Q: What does HSE give for Cu on Hf's site in monoclinic HfO2 (space group P21/c) (charge -1, spin 1, about C1 symmetry, nucleus: Hf with 7 O at 2.04 to 2.24 Å, 3.08 Å from the atom with the most spin) (remark: hardly checked against measurements for such a metal; the ground state is unsure; the isotropic part lacks core polarization)?
A: The hafnium-177 hyperfine interaction tensor eigenvalue closest to zero is -5.05 MHz, the ¹⁷⁷Hf HFC principal value A$_{ii}$ (second largest in magnitude) is -5.86 MHz and the principal component of A(¹⁷⁷Hf) with the largest absolute value is -6.04 MHz.

Q: What does HSE give for a F$_\text{O}$-H$_\text{i}$ pair in ordered Hf$_{0.5}$Zr$_{0.5}$O$_2$ (space group Pc, No. 7) (polar orthorhombic phase, Hf and Zr in alternate (001) planes, charge +1, spin 1/2, on the O site with 1 Hf and 2 Zr at a mean 2.11 Å, about C1 symmetry, nucleus: Hf with 7 O at 2.05 to 2.24 Å, 3.4 Å from the atom with the most spin) (remark: hardly checked against measurements for such a metal; this charge is never the stable one; the isotropic part lacks core polarization)?
A: The hafnium-177 hyperfine interaction tensor eigenvalue closest to zero is 24.9 MHz, the ¹⁷⁷Hf HFC principal value A$_{ii}$ (second largest in magnitude) is 27.1 MHz and the principal component of A(¹⁷⁷Hf) with the largest absolute value is 27.6 MHz.

Q: What does HSE give for P$_\text{Si}$ in hafnon (HfSiO$_4$) (charge 0, spin 1/2, about C2 symmetry, nucleus: Hf with 8 O at 2.11 to 2.30 Å, 3.01 Å from the atom with the most spin, mean of 2 alike) (remark: this charge is never the stable one; the isotropic part lacks core polarization)?
A: The hafnium-177 hyperfine interaction tensor eigenvalue closest to zero is -2.57 MHz, the ¹⁷⁷Hf HFC principal value A$_{ii}$ (second largest in magnitude) is -3.85 MHz and the principal component of A(¹⁷⁷Hf) with the largest absolute value is -4.01 MHz.